Simulation summary

Calculations on GaGeLiSe4 (I-4, #82) with at 0 K, r2SCAN yield a largest linear electro-optic coefficient at constant strain of 4.60 pm/V, a highest clamped EO figure of merit n³r of 65.0 pm/V and a clamped (n³r/ε)_max with ε along the field of 7.78 pm/V. With at 0 K, LDA, we obtain for K2O4SiZn (I-4, #82) a largest linear electro-optic coefficient at constant strain of 2.06 pm/V, a highest clamped EO figure of merit n³r of 10.5 pm/V and a largest clamped electro-optic figure of merit n³r/ε with ε along the field of 1.20 pm/V. Calculations on B5F3GeO7 (Cc, #9) with at 0 K, r2SCAN yield a largest linear electro-optic coefficient at constant strain of 6.74 pm/V, a n³r^S in the optimum orientation of 30.3 pm/V and a largest clamped electro-optic figure of merit n³r/ε with ε along the field of 4.16 pm/V.